Simulation summary

[RPBE] AcPt2Si (131) (space group Cmcm): RPBE-calculated carbon adsorption energy ΔE_C* = 3.24 eV, RPBE-calculated adsorption energy E_ads for CH3 = 0.15 eV, difference in adsorption energy (C minus CH3) calculated with the RPBE functional = 3.09 eV
[RPBE] ThCoP (space group I41md), (112) surface: RPBE-calculated carbon adsorption energy ΔE_C* = 2.36 eV
[RPBE] NdNi2Sb2 (101) (space group P4/nmm): RPBE-calculated carbon adsorption energy ΔE_C* = 2.80 eV
[RPBE] LaPd2Al3 (10-10) (space group P6/mmm): RPBE-calculated carbon adsorption energy ΔE_C* = 2.21 eV
[RPBE] PrNi2P2 (103) (space group I4/mmm): RPBE-calculated carbon adsorption energy ΔE_C* = 3.18 eV, RPBE-calculated adsorption energy E_ads for CH3 = 0.87 eV, difference in adsorption energy (C minus CH3) calculated with the RPBE functional = 2.32 eV
[RPBE] Rh3Ga2Ge5 (111) (space group I4/mmm): RPBE-calculated carbon adsorption energy ΔE_C* = 3.18 eV, RPBE-calculated adsorption energy E_ads for CH3 = 0.60 eV, difference in adsorption energy (C minus CH3) calculated with the RPBE functional = 2.58 eV
[RPBE] U3Cu4Ge4 (011) (space group Immm): RPBE-calculated carbon adsorption energy ΔE_C* = 2.25 eV
[RPBE] Er2NiSb2 (10-14) (space group R3m): RPBE-calculated carbon adsorption energy ΔE_C* = 3.13 eV, RPBE-calculated adsorption energy E_ads for CH3 = 0.70 eV, difference in adsorption energy (C minus CH3) calculated with the RPBE functional = 2.43 eV